Computed values

Ta4GeB (P4/mcc)
functional: r²SCAN, for the best-conducting or the mean polarisation
remark: above a zero of ε1 at 0.94 eV that is too damped to count
energy of the first plasmon for the polarisation of highest conductivity or averaged over polarisations: 21.90 eV

Au2O(SeO3)2 (Pba2, orthorhombic)
functional: r²SCAN+rVV10
bulk modulus K: 43 GPa

Li3BiS3 (R-3), (11-26) surface
functional: DFT-r2SCAN
surface energy per unit area: 0.40 J/m²

Sc2GeTe4 (P2/m)
functional: G0W0 with the Wannier-Mott model (from r²SCAN)
remark: with the binding by the Wannier-Mott model
theoretical Eg^opt (G0W0+BSE): 1.26 eV
lowest zero-momentum exciton energy EX (G0W0/BSE): 1.26 eV

InSb4Te7 (P-3m1, trigonal)
functional: r²SCAN+rVV10
bulk modulus K: 34 GPa

hexavanadium tridecaoxide (C2/m, monoclinic)
functional: DFT-r2SCAN
bulk modulus K: 184 GPa

Tm4HgS2 (Cmcm, orthorhombic)
functional: DFT-r2SCAN
cell volume per atom: 23.2 Å^3/atom

HfTiZnN(10-10) slab (P6_3mc, hexagonal)
functional: DFT-r2SCAN
surface energy per unit area: 1.64 J/m²